Computed values

| compound | symmetry | system | method | remark | result |
|---|---|---|---|---|---|
| TiHfPb2O6 | P4/mmm | - | PBE | - | directional harmonic mean hole mass ⟨1/m_h*⟩⁻¹ 0.415 mₑ |
| Bi4P3Cl3 | C2/m | - | PBE+D3(BJ) | - | cell length a 19.34 Å; b 3.564 Å; c lattice constant 7.326 Å; mass density 6.867 g/cc; ⟨d_NN⟩ 2.752 Å; interaxial angle β in the conventional cell 97.39 degrees |
| NbSiC2 | P63mc | - | PET-OMAD-S (machine-learned potential) | - | compression modulus 192 GPa |
| Ga2InN3 | P-3m1 | -2% uniaxial strain along [11-20] | PBE | - | cell volume per atom 11 Å³/atom |
| cubic double perovskite WZnBa2O6 | - | [110] axis strained uniaxially by +2.4% | PBEsol | doubtful | lowest zone-centre optic mode frequency (negative when imaginary) 76.30 1/cm |
| Zn4Mg2S3Te3 | P3m1 | - | PBE | doubtful: it includes the strain energy of another functional's geometry | E_form -0.8 eV per atom |
| Hf3CN2 | P-3m1 | +1.6% (0001) biaxial strain | WC | - | DOS within ~0.2 eV of E_F 0.280 states/eV per atom |
| NaLiMn3O7 | Fmmm | - | PBE+U | - | cell length a 5.629 Å; b 11.11 Å; c lattice constant 16.09 Å |
| Nb2CN | P-3m1 | +2% (0001) biaxial strain, out-of-plane dimension fixed | PBEsol | - | lowest zone-centre optic mode frequency (negative when imaginary) 158.0 1/cm |
| WRuO5 | Amm2 | - | PET-OMat-S (machine-learned potential) | - | Hill-averaged shear modulus G_H 86.55 GPa; Young's modulus E in the Hill approximation 224.8 GPa |
| NbHfSi4 | Amm2 | - | PBEsol | - | mass density 6.955 g/cc; ⟨d_NN⟩ 2.534 Å; cell length a 3.615 Å; b 3.595 Å; c lattice constant 14.10 Å; average nearest-neighbor distance at the 10-coordinate Hf site 2.748 Å |
| Ge3Si3N8 | P-6 | +1% [0001] uniaxial strain, lateral dimensions fixed | GLLB-SC | - | calculated lowest direct bandgap 5.023 eV |